Computed values

Fe₁₀TbSi₂ [Immm]; GGA-PBE; unit cell dimension a 4.730 angstrom; b-axis length 8.305 angstrom; lattice parameter c 8.355 angstrom
CuGaW2O8 [P2], +1% biaxial strain in the (010) plane; GGA-PBE; unit cell dimension a 4.715 angstrom; b-axis length 5.672 angstrom; lattice parameter c 5.042 angstrom; crystal density 7.747 g/cm³; mean nearest-neighbour distance 1.908 angstrom; minimum distance from Ga to its nearest neighbors 1.999 angstrom